fluorite-type SrCl₂ by PET-MAD-S 1.6 (machine-learned potential) → longitudinal wave speed cL in a polycrystal 4.362 km s⁻¹, aggregate shear-wave velocity VS 2.199 km s⁻¹, elastic Debye temperature θD 240.4 K; vs experimental value: longitudinal speed of sound = 4.122 km/s (fluorite), transverse speed of sound = 2.173 km/s (fluorite, 298 K, isotropic Hill average from single-crystal constants, Brillouin scattering elastic constants), Debye temperature = 224 K (fluorite, calorimetric, from low-temperature specific heat)